Q: What does WC give for Sn4S6TeSe in R3m (remark: doubtful: it includes the strain energy of another functional's geometry)?
A: The alloy formation enthalpy from the R-3m parent compounds Sn2S3Se and Sn2S3Te is 3.313 meV atom⁻¹.